At the mBEEF level, Ge$_5$C$_3$ (space group R3m, #160) (remark: doubtful: it includes the strain energy of another functional's geometry) shows a ΔH$_f$ of 0.5 eV per atom.
According to DFT (r2SCAN), monoclinic Ca6SeSTe4 (space group C2/m, #12) (remark: doubtful) has an electron effective mass of 0.38 mₑ.
According to BLYP, ordered Si$_{0.5}$Ge$_{0.5}$ (space group R3, #146) has a N(E) within ~0.2 eV of E$_F$ of 0.119 states/eV per atom.
At the DFT (PBEsol) level, InAl$_4$AsSb$_4$ (space group R3m, #160) (remark: without LO-TO splitting) shows a highest Γ-point phonon frequency of 348 cm^-1.
According to vdW-DF2, ZrRhCoAl (space group F-43m, #216) (remark: not the ground state) has a N(E) within ~0.2 eV of E$_F$ of 0.439 states/eV per atom, a Fermi-surface average of v$_F$ of 3.506 10⁵ m/s, a DOS spin polarization near E$_F$ of 61.58 % and a largest local magnetic moment (spin contribution) of 0.901 μB.
At the SevenNet-l3i5 (machine-learned potential) level, orthorhombic VIr (-1% axial strain in the [100] direction) (remark: doubtful: it relaxed to a cell whose proportions differ from the given one's by over 8%) shows an elastic strain energy of 0.171 meV per atom and a stress along the uniaxial loading direction (positive for tension) of -0.389 GPa.
According to vdW-DF3-opt1, NaFeS$_3$ (space group R-3, #148) (remark: without LO-TO splitting) has a highest Γ-point phonon frequency of 426 cm^-1.
At the DFT (r2SCAN) level, Li2LaBiTe4 (space group P2/m) shows a crystallographic density D$_x$ of 5.836 g/cm^3, a mean nearest-neighbour distance of 3.096 Å, a lattice parameter a of 7.578 Å, a b lattice parameter of 4.490 Å, a unit-cell edge length c of 7.754 Å and a conventional-cell β of 109.9 °.
According to DFT (PBEsol), ordered La$_2$Se$_{0.75}$S$_{2.25}$ (space group Pm, #6) has an electron effective mass of 0.44 mₑ.
At the hybrid DFT (HSE06) level, Zr$_2$AgCu (space group P4mm, #99) shows a Debye temperature Θ$_D$ from the average sound velocity of 324.1 K.
According to DFT (LDA), NiGa2S4 (space group I-4) (remark: doubtful: it includes the strain energy of another functional's geometry) has a ΔH$_f$ of -0.6 eV per atom.
At the DFT (PBEsol) level, Ba2AlSi (space group Amm2) shows a room-temperature resistivity of 159 uOhm cm.